Simulation summary

Task: estimate the r2SCAN+rVV10//rev-vdW-DF2 result for CHCHCO_ads on copper (111) (remark: the same calculation in rev-vdW-DF2 missed its lab check).
Answer: reaction energy to form it from the gases CH4, H2O and H2 5.53 eV

Task: estimate the transition-state theory on rev-vdW-DF2//r2SCAN+rVV10 result for the reaction Hf(OtBu)4 → C16H35HfO4* + H* (by C-H scission; Hf(OtBu)4 = tetrakis(tert-butoxo)hafnium) at a full inhibitor layer of ethanol (bound by EtOH → C2H5O* + ½ H2; 5.7 per nm²), less one molecule per cell, on pristine Ru(0001) (10 Pa gas pressure, 1.57 nm² cell) (remark: not checked against measurements; an unconfirmed saddle; the inhibitors move aside, over an unknown barrier; with estimated vibrations).
Answer: Arrhenius activation energy at 250 °C, relative to the adsorbed state 1.07 eV, log10 of the surface reaction rate constant relative to the adsorbed state, k in s⁻¹, T = 250 °C 1.0, log10 of the back-reaction rate constant in s⁻¹ at 250 °C 6.9 and decadic logarithm of the reaction probability per incident molecule at 250 °C -13.7

Q: What does rev-vdW-DF2//r2SCAN+rVV10 give for α-cristobalite SiO2(101) with 4.9 Si-CH3 per nm² and adsorbed N2O (coverage 0.61 per nm², reacted: CH3N2O (with CH3 from the surface, on Si)) (remark: not checked against measurements; other products may be lower)?
A: The reactive adsorption energy E_ads vs. gas-phase adsorbate (more negative = stronger binding) is -0.46 eV.

Task: estimate the PBE0-D3(BJ) result for gaseous SiF3.
Answer: Si-F bond distance, center to ligand 1.581 Å, IAO charge on the central Si 1.63 e and Bader partial charge on the Si centre 2.55 e

Task: estimate the HSE06-D3(BJ)//r2SCAN+rVV10 result for the reaction H* + H* → H2(g) (recombinative desorption) at neighbouring atoms of two dimers in one row (Si-H and Si-H) on otherwise clean Si(001)-2×1, calculated in a cell of four dimers (A = 1.18 nm² per surface cell) (remark: not checked against measurements; a bare dimer is flat rather than buckled in some state; a state with two lone dangling bonds may have a lower, spin-polarized form; includes a rearrangement after desorption).
Answer: desorption energy E_des (gaseous product) -0.23 eV

Task: estimate the optB88-vdW//rev-vdW-DF2 result for the reaction 2 Ru(CO)5(g) + 3 SiH4(g) → Ru2Si3(s) + 10 CO(g) + 6 H2(g) (remark: this method missed its lab check, putting depositions too far uphill).
Answer: electronic contribution to the reaction energy 3.54 eV, ΔG_rxn (200 °C, each gas at 1 bar) -3.83 eV, ΔG_rxn (300 °C, each gas at 1 bar) -5.22 eV and ΔG_rxn (400 °C, each gas at 1 bar) -6.61 eV

Q: What does DFT-r2SCAN give for diffusion of interstitial Ag in HfO2 (hafnium dioxide) (space group Pca21) (path: the lowest for long-range travel along one line, charge +1) (remark: a rival form or path lies close; not checked against measurements)?
A: The activation energy for migration under hydrostatic strain, volume change -1.5% is 1.305 eV, the activation energy for migration under hydrostatic strain, volume change +1.5% is 1.180 eV, the migration energy at +2% biaxial strain in the (001) plane is 1.018 eV, the migration energy at -1% strain under uniaxial stress along [100] is 1.342 eV and the migration energy at +1% strain under uniaxial stress along [100] is 1.148 eV.

Task: estimate the ωB97M-V/SMD//B3LYP-D4 result for the aqueous cleavage of the Ge-Si bond of GeH(SiH3)2-SiH3 (a cluster model of SiGe) by HF (3 further explicit waters, etchant at 1 mol/L, direct path with no adduct) (remark: this method missed its lab check; ωB97M-V's barriers for Ge and SiGe are far above those from measured etch rates).
Answer: contribution of the gas-phase electronic energy to Δ‡G at T = 25 °C 168.5 kJ mol⁻¹, implicit solvation term in ΔG‡ (25 °C) -25.5 kJ mol⁻¹, ZPE correction to the activation free energy at 25 °C -6.1 kJ mol⁻¹, thermal enthalpy component of the free energy barrier at 25 °C 1.0 kJ mol⁻¹ and −TΔS contribution to ΔG‡ at 25 °C 49.2 kJ mol⁻¹

Task: estimate the r2SCAN+rVV10 result for the reaction MoO2Cl2 → MoOCl2* + O* at a full inhibitor layer of butanal (bound by butanal → C4H7O* + ½ H2; 5.9 per nm²) on bare Mo(110) (1.54 nm² cell) (remark: not checked against measurements).
Answer: reaction energy before product desorption, relative to the separated reactants -2.12 eV

Q: What does DFT-r2SCAN give for a Zn atom (with a share of the trapped electrons; neighbours O at 2.00, 2.07 and 2.21 Å; nearest metal Zn at 2.49 Å; 4.1 Å from the defect) at interstitial H (charge -1; as a hydroxyl; nearest metals Ga at 2.4 Å, Zn at 2.5 Å, Zn at 2.5 Å, Zn at 2.9 Å and Ga at 3.1 Å) in InGaZnO4 in a low-density amorphous state at 5.53 g/cm³ (remark: not checked against measurements; a learned potential made the glass; it may ionize in a larger cell; metals trap two of the electrons, and in HSE06 such forms are almost never as stable as charge +1; includes a lasting rearrangement of the glass; without the cell's charged background, about 0.2 eV higher per unit of positive charge; with the core hole its sign may differ)?
A: The initial-state Zn 1s binding energy relative to the average for zinc in the defect-free film is 0.68 eV and the Zn 1s binding energy shift in the initial-state approximation, relative to the same atom without the defect is 0.60 eV.

Task: estimate the r2SCAN+rVV10 result for a substrate-free HfO2 film 6 cation layers thick, cut parallel to the (-111) plane of the monoclinic P21/c crystal (bare, doped with 1 Ce for Hf per 44 Å² cell, dopants in the middle layers) (remark: not checked against measurements; the k-mesh can miss a band edge).
Answer: surface ionization potential on the side where the vacuum level lies higher 6.82 eV, ionization energy (IE) on the side with the lower vacuum energy 6.78 eV, electron affinity Eea of the termination with the higher vacuum energy 5.06 eV, depth of the conduction band minimum below the lower of the two surface vacuum levels 5.03 eV and computed Eg (counting any surface states) 1.75 eV

Task: estimate the scalar-relativistic Hartree-Fock result for a free pair of neutral yttrium and barium atoms (lowest electronic state found, relative to the separated-atom limit) (remark: not checked against measurements).
Answer: interatomic potential at 1.4 Å 69.39 eV, interatomic potential at 1.5 Å 49.60 eV, interatomic potential at 1.6 Å 35.78 eV, interatomic potential at 1.8 Å 18.56 eV, interatomic potential at 2 Å 9.765 eV and interatomic potential at 2.2 Å 5.136 eV

Q: What does DFT-r2SCAN give for N on O's site next to N on O's site in alpha-Al2O3 (space group R-3c) (in its lowest form at each charge) (remark: the supercell may bias an open shell's anisotropy; not checked against measurements)?
A: The lowest eigenvalue of the elastic dipole tensor in charge state +2, with the Fermi level at the VBM (positive for lattice expansion) is 5.2 eV, the intermediate principal double-force moment of the defect (elastic dipole, positive = expansive), charge +2, Fermi level at the top of the valence band is 10.4 eV and the elastic dipole tensor, max. principal value (q = +2, EF at VBM, > 0 for expansion) is 23.5 eV.

Q: What does DFT-r2SCAN give for an added Ge atom in a-Si3N4 (net charge 0, mean of per-cell minimum-energy sites) (remark: not checked against measurements; a learned potential made the glass; the guest binds to a flaw of the glass in some cells)?
A: The insertion energy relative to bulk Ge is 2.05 eV and the incorporation energy relative to an isolated Ge atom is -1.82 eV.

Task: estimate the DD-RSH-CAM result for a substitutional Ca impurity at the Al site in AlN (aluminium nitride).
Answer: closest calcium–nitrogen distance, charge state -1 2.18 Å and Ca dopant offset from the lattice site at q = -1 0.05 Å

Task: estimate the LAK on r2SCAN geometries result for a Zn atom (bonded to 5 O at 1.98 to 2.45 Å) in non-crystalline In–Ga–Zn oxide with [In]:[Ga]:[Zn] = 5:1:6 (quenched sample no. 4, free of defects) (remark: such values missed their lab check; a learned potential made the glass; the sign means little, as η is near 1).
Answer: ⁶⁷Zn quadrupole coupling C_Q (eQV_zz/h) -22.9 MHz

Q: What does PBE0-D3(BJ) give for the gas-phase reaction Ru(tBu-amd)2(CO)2 + NH3 → Ru(NH2)(tBu-amd)(CO)2 + HtBu-amd (tBu-amd: N,N'-di-tert-butylacetamidinato) (remark: not checked against measurements)?
A: The reaction enthalpy ΔHr at T = 298 K is 112.4 kJ mol⁻¹ and the molar reaction entropy Δ_rS_m at 298 K and 1 bar is 85 J/(mol K).

Task: estimate the LAK on r2SCAN geometries result for an O atom (bonded to 1 In and 2 Ga; 3.08 Å from the defect) at an O vacancy holding one H (charge +1; as H on metal; the missing O was bonded to 2 In and 1 Ga; nearest metals In at 2.1 Å, In at 2.1 Å, Ga at 2.8 Å, Zn at 3.7 Å and Ga at 3.9 Å) in amorphous In-Ga-Zn oxide (In:Ga:Zn = 2:1:1) (remark: such values missed their lab check; a learned potential made the glass; includes a lasting rearrangement of the glass).
Answer: ¹⁷O C_Q 4.90 MHz

Task: estimate the scalar-relativistic Hartree-Fock result for a free pair of neutral sodium and iridium atoms (lowest electronic state found, unrestricted calculation) (remark: unlike r2SCAN's).
Answer: difference between the numbers of majority- and minority-spin electrons at 0.6 Å 2, difference between the numbers of majority- and minority-spin electrons at 0.9 Å 2 and difference between the numbers of majority- and minority-spin electrons at 1.5 Å 2

Task: estimate the binary-encounter-Bethe (BEB) theory on Hartree-Fock orbitals with an ωB97M-V threshold result for gaseous SiMe2I2 (name: diiododimethylsilane) (remark: not checked against measurements).
Answer: total electron-impact ionization cross section at 70 eV 18.8 Å², total electron-impact ionization cross section at 100 eV 17.5 Å², total electron-impact ionization cross section at 200 eV 13.0 Å², total electron-impact ionization cross section at 500 eV 7.23 Å² and total electron-impact ionization cross section at 1000 eV 4.29 Å²

Q: What does LC-ωPBE-D3(BJ)/SMD//B3LYP-D4 with no outer waters give for the complex formation equilibrium [Ru(H2O)6]³⁺ + C7H4O3²⁻ ⇄ [Ru(C7H4O3)(H2O)4]⁺ + 2 H2O in aqueous medium (ligand, in any protonation state: salicylate) (remark: the same calculation in ωB97M-V/SMD missed its lab check; the method's mean absolute error on like measurements is 8.8 log units)?
A: The common logarithm of the equilibrium binding constant at 25 °C is 38.9.

Q: What does DFT-r2SCAN give for interstitial O adjacent to a Si-on-C antisite in 4H-carborundum (4H polytype, charge +2, C1 symmetry, local vibrational mode: the 2nd highest of 5, mostly of atoms other than the defect's O and Si, in a phonon gap)?
A: The mode KE fraction on one C (2.04 Å from defect Si) is 0.44, the mode KE fraction on one C (2.32 Å from defect Si) is 0.05, the mode KE fraction on one Si (1.72 Å from defect O) is 0.05, the fraction of the mode's kinetic energy localized on the defect's Si atom is 0.05, the fraction of the mode's kinetic energy localized on the defect's O atom is 0.03 and the fraction of the mode's kinetic energy on one Si atom 2.10 Å from the defect Si atom is 0.03.

Task: estimate the B2GP-PLYP-D3(BJ)//ωB97X-D3(BJ) result for vapor-phase As(OH)2 splitting into neutral As(OH) and OH fragments (remark: not checked against measurements).
Answer: bond dissociation energy at 0 K 3.50 eV

Q: What does ωB97M-V//ωB97X-D3(BJ) give for gaseous As(OMe)3 (name: trimethoxyarsine) (remark: not checked against measurements; the ion is at best metastable)?
A: The adiabatic electron affinity EA_ad is -0.29 eV and the vertical electron detachment energy of the anion is 1.89 eV.